According to r²SCAN+rVV10, the reaction Ga-O + NH3 → Ga-NH2 + H-O of one molecule with one Ga-O bond in vitreous Ga2O3 (final state of the reaction at one typical site: 1.88 Å bond, attacked Ga with 4 O neighbors, leaving O with 3 Ga neighbors, angles to the bond 123° and 136°) (remark: a learned potential made the glass; other bonds change too; the attacked bond doesn't fully break) has a partial charge of the attacked gallium from Bader analysis of 1.95 e, a Bader charge on the leaving O atom of -1.32 e, a Bader effective charge of the N atom originating from the molecule of -1.39 e and a Bader charge on the transferred H atom of 0.63 e.